Computed values

Ag4Au4Si (No. 139) | r2SCAN+SOC (remark: doubtful: it includes the strain energy of another functional's geometry) | energy of formation 0.04 eV per atom
SiF4 (No. 15) | PET-MAD-S 1.6+D3(BJ) (machine-learned potential) | energy of formation -3.38 eV per atom
MoTiW2S8 (No. 156) | r2SCAN+rVV10 | energy of formation -1.10 eV per atom
CaFe7O12 (Im-3) | r²SCAN (remark: not the ground state; doubtful: it includes the strain energy of another functional's geometry) | energy of formation -1.59 eV per atom
CaBaO2 (No. 123) | MACE-MPA-0 (machine-learned potential) | energy of formation -2.65 eV per atom
MgCd3SSe3 (No. 156) | WC | energy of formation -0.76 eV per atom
BiScS3 (No. 2) | TM (remark: doubtful: it includes the strain energy of another functional's geometry) | energy of formation -1.20 eV per atom
SnGa3Co4 (No. 166) | r²SCAN | energy of formation -0.06 eV per atom
Sn2Mn2Ba (No. 139) | vdW-DF2 (remark: doubtful: it includes the strain energy of another functional's geometry) | energy of formation -0.10 eV per atom
AlPtMn6 (No. 200) | r2SCAN+rVV10 (remark: doubtful: it includes the strain energy of another functional's geometry) | energy of formation -0.10 eV per atom
PdPtFe5Mn (No. 38) | PBEsol | energy of formation 0.06 eV per atom
NiPt2Hf (No. 139) | PBEsol | energy of formation -0.88 eV per atom